otherwise H-covered Si(110), band of the symmetric Si-H stretch of SiH2 bonded to C and Si (one mode per cell) at the reacting site before the step SiH2CH3* → SiH* + CH4(g) (at two bonded surface atoms (Si-SiH2CH3 and Si-H)), 1.3 nm² cell | DFT-PBEsol | average length of the bonds undergoing the stretching vibration 1.502 Å